Task: estimate the AMSET without the carriers' screening of phonons (r²SCAN's bands fitted to HSE06's, with spin-orbit coupling) result for BiSrO3 (P21/c).
Answer: mobility of holes at 600 K by AMSET 6 cm²/(V s), peak power factor with holes at 600 K by AMSET 9.5 μW/(cm K²), Seebeck coefficient with 10¹⁹ holes per cm³ at 600 K by AMSET 473 μV/K, peak figure of merit with holes at 600 K for an assumed lattice 0.42, mobility of holes at 600 K by AMSET along the second-best axis 7 cm²/(V s) and rate at which polar phonons scatter holes in the pure crystal at 600 K 352.9 per ps

Q: What does DFT-r2SCAN give for a Zr3Si2(201) slab (P4/mbm)?
A: The work function is 3.94 eV.

Q: What does DFT-r2SCAN give for SnSi2O6 (C2/c)?
A: The lattice thermal conductivity in its best direction at 300 K by the Boltzmann equation in r2SCAN is 16.31 W/(m K).

Q: What does DFT-HSE06 give for Na2Sn(C2O4)2 (C2/c)?
A: The theoretical band gap is 4.10 eV.